{"formula": "tetragonal CaRuRhC₂", "sg": "I-4m2, tetragonal", "case": "(100) surface plane, 7.4 Å slab", "xc": "rev-vdW-DF2", "remark": "doubtful: it includes the strain energy of another functional's geometry", "E_surf [J/m^2]": 1.68}
{"formula": "orthorhombic Ba₂Au₅Ag₅", "sg": "Pmmm, orthorhombic", "case": "Cs-for-Ba substitution (next to 12 Ag and 6 Au), 1 of 4 replaced", "xc": "LDA", "D(E) averaged from about 0.4 eV below to about 0.4 eV above EF [states/eV per atom]": 0.355}
{"formula": "hexagonal Sr₂CuZn₂Sb₃", "sg": "P6₃/mmc, hexagonal", "case": "neutral Zn on the Cu site, supercell size: 48 atoms, reference: pure elements", "xc": "GGA-PBEsol", "formation energy [eV]": 0.41}
{"formula": "Al2B4AsP3Sb2", "sg": "Cm", "xc": "HSE", "average distance from P to the nearest atom [Å]": 2.011, "average distance from As to the nearest atom [Å]": 2.206}